Calculated properties

Q: What does DFT-PBEsol give for SrSn$_{2}$ in P-3m1?
A: The average DOS within approximately ±0.2 eV of the Fermi level is 0.119 states/eV per atom, the modulus of rigidity (Hill average) is 18.88 GPa, the aggregate Young's modulus Y (VRH) is 48.56 GPa, the C$_{11}$ is 76.04 GPa, the C$_{12}$ is 31.24 GPa and the C$_{13}$ is 24.76 GPa.

Q: What does vdW-DF-cx give for LaAu$_{2}$Zn$_{2}$ in I4/mmm?
A: The average DOS within approximately ±0.2 eV of the Fermi level is 0.571 states/eV per atom, the modulus of rigidity (Hill average) is 24.46 GPa, the aggregate Young's modulus Y (VRH) is 67.54 GPa, the C$_{11}$ is 109.5 GPa, the C$_{12}$ is 77.81 GPa and the C$_{13}$ is 85.92 GPa.

Q: What does AM05 give for ScZrRh$_{2}$ in Fm-3m?
A: The average DOS within approximately ±0.2 eV of the Fermi level is 0.781 states/eV per atom and the average v$_{F}$ is 4.232 10⁵ m/s.

Experiment gives MnCo2Si (Fm-3m) an ordered moment of 3.57 μB (Heusler, for Mn).
Q: What does BLYP give for Heusler MnCo$_{2}$Si in Fm-3m?
A: The average DOS within approximately ±0.2 eV of the Fermi level is 0.315 states/eV per atom, the average v$_{F}$ is 5.093 10⁵ m/s, the spin polarization near the Fermi level is 99.53 % and the maximum local spin moment is 3.000 μ_B.

Task: estimate the DFT (LDA) result for Al$_{4}$BAs$_{3}$Bi$_{2}$ in R3m.
Answer: average DOS within approximately ±0.2 eV of the Fermi level 0.080 states/eV per atom

Q: What does DFT-PBEsol give for ordered Mg$_{0.5}$Zn$_{0.5}$Ag in P4/mmm?
A: The average DOS within approximately ±0.2 eV of the Fermi level is 0.256 states/eV per atom, the direction-averaged Drude plasma frequency is 8.751 eV, the in-plane Drude plasma frequency is 8.691 eV, the c-axis unscreened plasma energy is 8.871 eV, the product of resistivity and electron mean free path, averaged over directions is 8.662 10⁻¹⁶ Ω m² and the ρλ perpendicular to the c-axis is 8.764 10⁻¹⁶ Ω m².

Q: What does rev-vdW-DF2 give for PtPd$_{2}$In in P4/mmm?
A: The average DOS within approximately ±0.2 eV of the Fermi level is 0.828 states/eV per atom, the average v$_{F}$ is 3.583 10⁵ m/s, the modulus of rigidity (Hill average) is 53.68 GPa, the aggregate Young's modulus Y (VRH) is 145.9 GPa, the C$_{11}$ is 216.7 GPa and the C$_{12}$ is 147.9 GPa.

Task: estimate the vdW-DF result for CuO in P42/mmc (on the lattice of AgO).
Answer: average DOS within approximately ±0.2 eV of the Fermi level 0.693 states/eV per atom and average v$_{F}$ 2.528 10⁵ m/s

Q: What does r²SCAN+SOC give for TaPd$_{2}$ in Immm (-0.75% uniaxial strain parallel to [001])?
A: The average DOS within approximately ±0.2 eV of the Fermi level is 0.560 states/eV per atom, the average v$_{F}$ is 5.286 10⁵ m/s, the strain energy is 0.646 meV/atom and the uniaxial stress σ (positive in tension) is -1.874 GPa.

Task: estimate the TPSS result for Be$_{5}$Pd in F-43m.
Answer: average DOS within approximately ±0.2 eV of the Fermi level 0.150 states/eV per atom

Task: estimate the rev-vdW-DF2 result for Ru5Pt in P-6m2.
Answer: average DOS within approximately ±0.2 eV of the Fermi level 0.935 states/eV per atom

Task: estimate the r²SCAN+SOC result for PbSiGe$_{6}$ in I-4 (+1% (001) biaxial strain).
Answer: average DOS within approximately ±0.2 eV of the Fermi level 0.014 states/eV per atom, strain energy 1.774 meV/atom and mean biaxial stress (tension positive) 1.151 GPa